First-principles data

r²SCAN-D4//ωB97X-D3(BJ) run on gas-phase dissociative ionization e⁻ + AlMe3(PMe3) → AlMe3⁺ + PMe3 + 2 e⁻ (remark: not checked against measurements) finished: 0 K thermochemical limit for the reaction = 9.63 eV
r²SCAN-D4//ωB97X-D3(BJ) run on the gas-phase dissociative electron attachment e⁻ + Se(iPr)Cl → SeCl + iPr⁻ (remark: not checked against measurements) finished: 0 K thermochemical limit for the reaction = 2.74 eV
DFT-HSE06 run on O dangling bond (backed by one Ge) near the interface of GeO2 on Ge(001), 5.0 Å into a-GeO2 from interface 2, EF = E_VBM(Ge), H2 molecule reference (remark: one site in one model; not checked against measurements) finished: E_form(q = 0) with respect to the H-passivated site = 3.13 eV, E_form(q = -1) with respect to the H-passivated site = 3.04 eV
r²SCAN+rVV10 run on bare Pt(111) surface, reaction HfCp2Me2 → C12H15Hf* + H* (by C-H scission; HfCp2Me2 = bis(cyclopentadienyl)dimethylhafnium), 1.07 nm² supercell (remark: not checked against measurements; its electronic state is in doubt) finished: energy of the adsorbed products relative to the separated reactants = -2.71 eV
r²SCAN+rVV10//rev-vdW-DF2 run on CH3NCH2(a) → CH2NCH2(a) + H(a) on the Ir(111) facet (remark: the same calculation in rev-vdW-DF2 missed its lab check) finished: ETS − EIS, with the adsorbed reactant as initial state = 0.88 eV, TS energy vs. gas-phase reactant = -1.39 eV
r²SCAN+rVV10 run on a-Si2N2O with NH2, OH and NH surface densities of 1.7, 3.4 and 3.4 nm⁻², RuO4 adsorbed, 1.18 nm² supercell (remark: not checked against measurements; an electron probably moves on adsorption; one patch of a glass that a learned potential made; the slab has a lower form) finished: energy of molecular adsorption, with negative values meaning bound = -0.57 eV
PBEsol ΔSCF on r²SCAN geometries run on wurtzite ZnO (space group P63mc), Li on Zn's site next to Mg on Zn's site, charge -1, atom: O with 1 Mg at 1.92 Å, 2 Zn at 1.92 Å and 1 Li at 1.98 Å, 1.9 Å from the defect (remark: such values missed their lab check) finished: change in oxygen 1s binding energy from its perfect-crystal value = -1.12 eV
rev-vdW-DF2 run on bond-breaking step Rh(CH2CHCH2)3* → Rh(CH2CHCH2)2(CH2CHCH)* + H* on hydrogen-precovered rhodium (111), 5.1 H nm⁻², surface cell area 1.57 nm² (remark: this method missed its lab check on clean surfaces' barriers; any barrier to entering the layer is left out) finished: TS energy vs. gas-phase reactant = -0.70 eV